crystal & symmetry & system & theory & remark & solute-vacancy binding energy (positive if they attract) [eV] \\
\hline
TiAlN2 & I41/amd & Sb migration by the vacancy mechanism, an ordered alloy, on N's site, paired with a vacancy of N & r²SCAN & not checked against measurements & 1.21 \\
TiSi & Pnma & Ag migration by the vacancy mechanism, on Ti's site, paired with a vacancy of Ti, axes b < c < a & r²SCAN & not checked against measurements & 0.41 \\
titanium mononitride & Fm-3m & vacancy-mediated migration of Y, on Ti's site, paired with a vacancy of Ti & r²SCAN & not checked against measurements & 0.06 \\
hafnium diboride & P6/mmm & vacancy-mediated migration of Li, on Hf's site, paired with a vacancy of Hf & PBEsol on r²SCAN geometries & not checked against measurements; may not be converged with the cell's size & -0.57 \\